Simulation summary

Ba3Sb2P (P-62m, no. 189) by r2SCAN and r2SCAN+rVV10 -> electronic permittivity 8.29, ionic permittivity 4.91, refractive index 2.88, birefringence 0.799, reflectance below the gap 0.235, electronic polarisability 39.8 Å³ per formula unit
MgBeTe2 (Pmn21, no. 31) by r2SCAN and r2SCAN+rVV10 -> electronic permittivity 5.95, ionic permittivity 2.09, refractive index 2.44, birefringence 0.017, reflectance below the gap 0.175, electronic polarisability 16.3 Å³ per formula unit
VSe (P63/mmc, no. 194) by r2SCAN and HSE06 -> electronic permittivity 8.22, ionic permittivity 1.85, refractive index 2.87, birefringence 0.144, reflectance below the gap 0.233, electronic polarisability 6.21 Å³ per formula unit
cubic pyrochlore Ca2Ta2O7 by r2SCAN -> electronic permittivity 4.48, ionic permittivity 57.1, refractive index 2.12, birefringence 0.000, reflectance below the gap 0.129, electronic polarisability 18.2 Å³ per formula unit
AgNiIrF6 (P-31c) by HSE06 -> electronic permittivity 2.57, refractive index 1.60, birefringence 0.079, reflectance below the gap 0.053, electronic polarisability 10.4 Å³ per formula unit
ZnTeO3 (Pbca, no. 61) by r2SCAN -> electronic permittivity 4.00, ionic permittivity 7.76, refractive index 2.00, birefringence 0.187, reflectance below the gap 0.111, electronic polarisability 8.59 Å³ per formula unit
CuGa3P2Se2 (P-4m2) by r2SCAN -> electronic permittivity 9.42, ionic permittivity 2.16, refractive index 3.07, birefringence 0.069, reflectance below the gap 0.259, electronic polarisability 29.6 Å³ per formula unit
BaGeS3 (P21/c, no. 14) by HSE06 -> electronic permittivity 4.78, refractive index 2.19, birefringence 0.167, reflectance below the gap 0.139, electronic polarisability 17.6 Å³ per formula unit
Gd5V2O12 (C2) by r2SCAN+U and HSE06 -> electronic permittivity 4.35, ionic permittivity 14.0, refractive index 2.09, birefringence 0.167, reflectance below the gap 0.124, electronic polarisability 31.8 Å³ per formula unit
GeTe2F12 (Pnnm, no. 58) by r2SCAN -> electronic permittivity 2.18, ionic permittivity 4.71, refractive index 1.47, birefringence 0.097, reflectance below the gap 0.037, electronic polarisability 16.4 Å³ per formula unit
Ca2LaBiO6 (R-3, no. 148) by r2SCAN -> electronic permittivity 4.14, ionic permittivity 11.7, refractive index 2.03, birefringence 0.005, reflectance below the gap 0.116, electronic polarisability 18.8 Å³ per formula unit
LiSbS2 (C2/c, no. 15) by HSE06 -> electronic permittivity 8.68, refractive index 2.95, birefringence 0.527, reflectance below the gap 0.243, electronic polarisability 14.8 Å³ per formula unit
ZnB2S4O16 (P21/c) by r2SCAN -> electronic permittivity 2.49, ionic permittivity 2.97, refractive index 1.58, birefringence 0.036, reflectance below the gap 0.050, electronic polarisability 21.4 Å³ per formula unit
La3MgAlSe7 (P63) by r2SCAN and r2SCAN+rVV10 -> electronic permittivity 7.02, ionic permittivity 9.68, refractive index 2.65, birefringence 0.022, reflectance below the gap 0.204, electronic polarisability 49.4 Å³ per formula unit
MnCO3 (P2/c) by r2SCAN+U and HSE06 -> electronic permittivity 2.99, ionic permittivity 5.70, refractive index 1.73, birefringence 0.215, reflectance below the gap 0.071, electronic polarisability 5.10 Å³ per formula unit [experiment: MnCO3 (calcite type, R-3c): refractive index = 1.738 (geometric mean of ordinary (twice) and extraordinary indices); MnCO3 (rhodochrosite, R-3c): size of the birefringence = 0.22 (at 589 nm)]
CdZn4Se5 (I-4m2, no. 119) by HSE06 -> electronic permittivity 6.09, refractive index 2.47, birefringence 0.010, reflectance below the gap 0.179, electronic polarisability 35.8 Å³ per formula unit